Computed values

* pristine iridium (111) substrate, N atom (bonded to 2 C and Ta) of intact adsorbed Ta(NtBu)(NEt2)3, surface coverage 0.63 nm⁻²: PBEsol ΔSCF on r2SCAN+rVV10 geometries (remark: its lab check passed, but had no case like this) core-level N 1s binding energy (from the Fermi level, calibrated to one measured line) 397.93 eV
* α-cristobalite SiO$_{2}$(101) surface with 4.9 single silanol groups per nm², band of the bend of CH bonded to two C and Ru (the 2nd highest in wavenumber of 5 such; one mode per cell) at the reacting site before the step O-Ru(C5H5)* + H2O + H2O → O-Ru(OH)* + CpH + H2O (earlier: RuCp2 binds at O-H and loses Cp as CpH), simulation cell of 1.6 nm²: GGA-PBEsol (remark: not checked against measurements; rough, from few k-points) infrared intensity (per cell, summed over both in-plane directions) 0.1 km/mol
* 4H-silicon carbide, substitutional P impurity at the C site paired with a substitutional Mg impurity at the Si site, 4H polytype, charge +2, C3v symmetry, atom: the defect's Mg, with 4 C and 1 P as neighbours: PBEsol at r2SCAN's lattice (remark: the ground state's spin is unsure) single-atom (Einstein) wavenumber (stiffest axis, with all other atoms held) 387 cm-1
* monoclinic hafnium oxide (P2$_{1}$/c), substitutional Sc impurity at the Hf site paired with a substitutional S impurity at the O site, lowest formation energy configuration for each q: HSE (remark: not checked against measurements) relaxation volume (charge +1, Fermi level at the valence band top) 5.6 Å³, relaxation volume (charge +1, Fermi level at the conduction band bottom) 5.7 Å³, slope of the formation energy with tensile biaxial strain in the (001) plane (charge +1, Fermi level at the valence band top) -195 meV/%, slope of the formation energy with tensile strain under uniaxial stress along [100] (charge +1, Fermi level at the valence band top) -36 meV/%
* gallium nitride, substitutional Sc impurity at the Ga site paired with a substitutional Mn impurity at the Ga site, charge +1, spin 3/2, about Cs symmetry, nucleus: Sc with 4 N at 2.04 to 2.12 Å, part of the defect, 3.16 Å from the atom with the most spin: PBEsol on HSE06 geometries (remark: transition-metal guests' couplings missed their lab check) isotropic ⁴⁵Sc hyperfine coupling a 3.92 MHz, axial ⁴⁵Sc hyperfine coupling b (A∥ = a + 2b) 0.62 MHz
* monoclinic zirconia (P2$_{1}$/c), substitutional Ge impurity at the Zr site paired with a substitutional C impurity at the O site, charge -1, spin 1/2, on the O site with 4 Zr at a mean 2.21 Å, about C1 symmetry, nucleus: Zr with 6 O at 2.05 to 2.30 Å and 1 C at 2.37 Å, 2.37 Å from the atom with the most spin: PBEsol on HSE06 geometries (remark: this charge is never the stable one; the isotropic part lacks core polarization) axial ⁹¹Zr hyperfine coupling b (A∥ = a + 2b) -12.2 MHz
* fluorinated monoclinic ZrO$_{2}$(-111) surface at a F coverage of 18.0 nm⁻², reaction Zr(tfac)2* + F* + Htfac(g) → Zr(tfac)3* + HF(g) (tfac = trifluoroacetylacetonate) at a top Zr atom (originally bonded to 6 F; already out on the surface, 6.4 Å from its lattice site), 1.33 nm² supercell with the surface rebuilt: r2SCAN+rVV10 (remark: not checked against measurements; crowded by its periodic images; includes a rearrangement of the surface; the surface has many rebuilt forms, and lower ones may exist; the surface is metastable, as it has a lower form) reaction energy of the ligand's uptake 0.25 eV
* reconstructed a-InGaZnO$_{4}$ surface with OH, where F has displaced OH at 6.9 per square nanometre, recoil ejection of GaF from the surface, kick along the outward normal to the group GaF as a whole with ligands that it shared with its neighbours, which has 3 Ga-O, 1 Ga-F and 1 F-In bonds to the surface and whose Ga lies 1.70 Å below the highest atom, 1.16 nm² cell at 0 K, one trajectory after a recoil of 14.17 eV, the departing fragment being the kicked atoms with any ligands that hung on them, less any that have broken away: r2SCAN molecular dynamics (remark: a learned potential made the glass) kinetic energy of the departing fragment along the normal (at 96.14 fs) 2.15 eV, kinetic energy of the departing fragment along the normal (at 120.14 fs) 1.97 eV, kinetic energy of the departing fragment along the normal (at 146.6 fs) 1.45 eV, kinetic energy of the departing fragment along the normal (at 180.91 fs) 1.09 eV, kinetic energy of the departing fragment along the normal (at 218.61 fs) 0.67 eV, kinetic energy of the departing fragment along the normal (at 260.04 fs) 0.67 eV
* near-surface N diffusion into the Si-terminated PtSi(011) slab, with b < a < c, N loading of 1.3 atoms/nm², from the most stable site in the first 2.37 Å beneath the surface to the most stable site 2.37–4.73 Å beneath it: RPBE + harmonic transition-state theory on rescaled rev-vdW-DF2 geometries and vibrations (remark: not checked against measurements; a whole plane shifted sideways, so it may depend on the slab's size) log10 of the rate constant in s⁻¹ (200 °C) -1.0, log10 of the rate constant in s⁻¹ (300 °C) 1.5, log10 of the rate constant in s⁻¹ (400 °C) 3.2
* bare (10-10) surface of AlN, ordered monolayer of the carboxylic acid C12H25NO2 (R-COOH → RCOO* + H*, R = 11-aminoundecyl, H* on a surface anion), packing density 2.59 molecules/nm², 2 per supercell: optB88-vdW on rev-vdW-DF2 geometries (remark: not checked against measurements) reaction energy per molecule (from the uncoated surface and the gas, negative if favourable) -5.88 eV
* alpha-alumina, substitutional Si impurity at the Al site paired with a substitutional Hf impurity at the Al site, charge +1, spin 1/2, about C3 symmetry, nucleus: O with 1 Si at 1.68 Å and 3 Al at 1.91 to 2.10 Å, 1.68 Å from the atom with the most spin, mean of 3 alike: HSE (remark: this charge is never the stable one) net p spin on the atom (in its PAW sphere) 0.017 electrons
* Ni at the symmetric (20-21)[1-210] tilt GB in Ru (hcp), boundary loaded with 1.39 solute atoms per nm²: RPBE (remark: the same calculation in r2SCAN missed its lab check) segregation energy from its most stable site in bulk Ru (negative if bound) (most stable site) -0.37 eV
* amorphous In-Ga oxide (In:Ga = 1:1), O atom (bonded to 2 In and 1 Ga; 2.70 Å from the defect) at interstitial H (charge -1; as H on metal; nearest metals In at 1.8 Å, Ga at 2.9 Å, Ga at 3.0 Å, Ga at 3.2 Å and Ga at 3.3 Å): HSE06 on r2SCAN geometries (remark: such values missed their lab check; a learned potential made the glass; usually not the lowest form at this charge) quadrupole coupling C_Q of ¹⁷O 5.82 MHz
* ordered Ga$_{0.5}$Al$_{0.5}$Sb (P-4m2), substitutional Cd impurity at the Ga site, ordered alloy: DD-RSH-CAM distance from the Cd atom to its nearest neighbour, Sb (charge 0) 2.76 Å, displacement of the Cd atom from the lattice site (charge 0) 0.01 Å, distance from the Cd atom to its nearest neighbour, Sb (charge -1) 2.77 Å, displacement of the Cd atom from the lattice site (charge -1) 0.01 Å
* gas-phase reaction IrHBr2 → IrBr + HBr: CCSD(T)//PBE0-D3(BJ) (remark: not checked against measurements; spin-orbit coupling is treated only roughly; the program warned about an electronic state) reaction enthalpy at 298 K 252.7 kJ/mol
* a-GaZnO (Ga:Zn = 1:1), Ga atom (bonded to 4 O; 3.53 Å from the defect) (the higher in coupling of 2 such) at an O vacancy with one H 2.4 Å away (charge -1; as H on metal; the missing O was bonded to 1 Ga and 2 Zn; the metals nearest to the vacant site are Ga at 1.4 Å, Zn at 1.6 Å, Zn at 1.7 Å, Ga at 3.3 Å and Ga at 3.4 Å): r²SCAN (remark: such values missed their lab check; a learned potential made the glass; metals trap two of the electrons) quadrupole coupling C_Q of ⁷¹Ga 15.9 MHz, field-gradient asymmetry η 0.33